DFT-r2SCAN gives the (10-10) surface of IrRh2CoAl4 (R-3m) (3.6 Å film) an average nearest-neighbour interatomic distance of 2.431 angstrom, a film thickness (nucleus to nucleus) of 3.090 angstrom and a min. internuclear distance of 2.381 angstrom.
DFT-PBEsol predicts that a (110)-oriented surface of Pd2Au6Al (C2/m) (8.7 Å slab) has an average nearest-neighbour interatomic distance of 2.612 angstrom, a film thickness (nucleus to nucleus) of 7.853 angstrom and a min. internuclear distance of 2.384 angstrom.
DFT-r2SCAN gives a (001)-oriented surface of Ca4Mg (P-42_1c) (11.5 Å slab) an average nearest-neighbour interatomic distance of 3.368 angstrom, a film thickness (nucleus to nucleus) of 9.878 angstrom and a min. internuclear distance of 3.355 angstrom.
DFT-r2SCAN gives a (101)-oriented surface of Sc4ZrRh5 (P4/mmm) (12.4 Å slab) an average nearest-neighbour interatomic distance of 2.669 angstrom, a film thickness (nucleus to nucleus) of 11.71 angstrom and a min. internuclear distance of 2.520 angstrom.